First-principles data

compound, case, method, remark, result
amorphous oxide of In and Zn in the atomic ratio 1:5, "O atom (neighbours Zn at 1.93 Å (which has 4 O), Zn at 1.97 Å (4 O), Zn at 2.03 Å (4 O), In at 2.14 Å (5 O); 2.63 Å from the defect) at interstitial H (charge -1; as H on metal; nearest metals In at 1.8 Å, Zn at 1.8 Å, Zn at 2.8 Å, Zn at 2.9 Å and Zn at 3.0 Å)", r²SCAN, "not checked against measurements; a learned potential made the glass; usually not the lowest form at this charge; without the cell's charged background, about 0.2 eV higher per unit of positive charge; with the core hole its sign may differ", initial-state O 1s binding-energy shift (relative to its element's mean in the defect-free film) -0.22 eV; initial-state O 1s binding-energy shift (relative to the same atom without the defect) -0.49 eV
SiH3SiH2SiH2 adsorbate on the Si-terminated (111) surface of CoSi2 precovered with 3.4 C₂H₅C₅H₄ per nm², simulation cell of 1.49 nm² in the surface plane, RPBE//rev-vdW-DF2, the same calculation in rev-vdW-DF2 missed its lab check on clean surfaces; a pose with a barely broken bond is lower; an adsorbed state may be short-lived; the layer has a lower arrangement that the search missed; the clean surface was searched harder than the layer; the clean surface's cell may differ in width, change in adsorption energy from the clean surface (positive if weaker) 1.68 eV